DFT results

- gaseous Ni(CO)2(CNMe)⁺, doublet, cation of: dicarbonyl(methyl isocyanide)nickel: ωB97X-D3(BJ) zero-point vibrational energy (ZPVE) 1.719 eV
- ZrO₂:Nd (Pca2₁, 6.25% cation-site substitution, 1.56% of O sites vacant for charge balance), σ = 0, single SQS configuration, Zr₃₀Nd₂O₆₃: r²SCAN (remark: not checked against measurements) a lattice parameter 5.311 Å, unit-cell edge b 5.096 Å, c-axis lattice constant 5.136 Å